DFT results

| compound | symmetry | case | functional | remark | result |
|---|---|---|---|---|---|
| RbKO2 | C2/c | ε = +2.25% along [001], all other strain components zero | DFT-r2SCAN | - | energy relative to the unstrained structure 1.492 meV atom⁻¹; uniaxial tensile stress (negative in compression) 1.031 GPa |
| Cs4TlCl5 | I4 | ε = +2.4% along [100], all other strain components zero | r²SCAN+SOC | - | energy relative to the unstrained structure 2.004 meV atom⁻¹; uniaxial tensile stress (negative in compression) 0.624 GPa |
| GeSi5 | Imm2 | +3% uniaxial strain along [001] | MACE-MPA-0 (machine-learned potential) | - | energy relative to the unstrained structure 5.039 meV atom⁻¹; uniaxial tensile stress (negative in compression) 2.697 GPa |
| Cu2GeS2Te | Imm2 | -2% uniaxial strain along [010] | r²SCAN-L | - | energy relative to the unstrained structure 1.593 meV atom⁻¹; uniaxial tensile stress (negative in compression) -1.938 GPa |
| Sn3Pb3S2Se4 | C2 | +1% biaxial strain parallel to (010), zero out-of-plane strain | r²SCAN+SOC | - | energy relative to the unstrained structure 1.833 meV atom⁻¹; average in-plane stress (tensile positive) 1.026 GPa |
| AgF | P63/mmc | -2.4% biaxial strain in the (0001) plane | LAK | - | energy relative to the unstrained structure 3.336 meV atom⁻¹; average in-plane stress (tensile positive) -1.162 GPa |
| ScHfTaO6 | P42nm | +3% [100] uniaxial strain | MACE-MPA-0+D3(BJ) (machine-learned potential) | - | energy relative to the unstrained structure 4.379 meV atom⁻¹; uniaxial tensile stress (negative in compression) 4.005 GPa |
| zinc-blende cadmium(II) telluride | F-43m | ε = +1% along [111], all other strain components zero | DFT-r2SCAN | - | energy relative to the unstrained structure 0.526 meV atom⁻¹; uniaxial tensile stress (negative in compression) 0.672 GPa |
| zinc-blende gallium mononitride | - | (110) in-plane biaxial strain of -3% | r²SCAN+D3(BJ) | - | energy relative to the unstrained structure 28.30 meV atom⁻¹; average in-plane stress (tensile positive) -13.48 GPa |
| Zn2STe | R3m | (10-10) in-plane biaxial strain of +1% | Stillinger-Weber (force field) | - | energy relative to the unstrained structure 2.132 meV atom⁻¹; average in-plane stress (tensile positive) 1.399 GPa |
| Ca2SSe | R-3m | (0001) in-plane biaxial strain of +0.75% | WC | - | energy relative to the unstrained structure 0.714 meV atom⁻¹; average in-plane stress (tensile positive) 0.777 GPa |
| Pt2B | P63/mmc | +2.25% biaxial strain in the (0001) plane | DFT-r2SCAN | doubtful | energy relative to the unstrained structure 12.29 meV atom⁻¹ |
| Ba2Bi2O2S3 | C2/m | (100) in-plane biaxial strain of -1.5% | CHGNet 0.3.0 (machine-learned potential) | - | energy relative to the unstrained structure 0.842 meV atom⁻¹; average in-plane stress (tensile positive) -0.344 GPa |
| Al3P2As | P3m1 | ε = +1.5% along [1-100], all other strain components zero | DFT-PBEsol | - | energy relative to the unstrained structure 2.095 meV atom⁻¹; uniaxial tensile stress (negative in compression) 2.175 GPa |
| Ca4MgTe5 | Immm | (001) in-plane biaxial strain of -1% | DFT (LDA) | - | energy relative to the unstrained structure 1.752 meV atom⁻¹; average in-plane stress (tensile positive) -0.962 GPa |
| Be2Al2Si2P5N | P1 | -2.4% [100] uniaxial strain | DFT-r2SCAN | - | energy relative to the unstrained structure 5.335 meV atom⁻¹; uniaxial tensile stress (negative in compression) -4.467 GPa |